We ran rev-vdW-DF2 on a bilayer of GaSe-type Ga2SSe (S-Ga-Ga-Se from the bottom) midway between AbbA BaaB and AbbA CbbC stacking (sites lettered from the bottom, anions in capitals) (remark: not checked against measurements; sensitive to the choice of valence shells) and found that its ΔE w.r.t. AbbA BaaB stacking is 12.46 meV per unit cell and its interlayer gap Δz between the interfacial atomic planes is 3.294 Å.

We ran DFT (PBEsol) on the band of the antisymmetric Mo-C stretch of C bonded to Mo and O (mixed with the skeletal bend at C bonded to Mo and O; skeletal bend at Mo bonded to five C and O; 3 modes per cell) at the reacting site after the step Mo(CO)6 → Mo(CO)5* + CO on hydroxylated (101) face of α-cristobalite SiO$_{2}$ with 4.9 OH nm⁻² present as single silanols (cell area 1.6 nm²) (remark: not checked against measurements; the product may have lower forms; less sure, as it couples to atoms that were held) and found that its I$_{IR}$ per cell (E ⊥ surface) is 13 km/mol.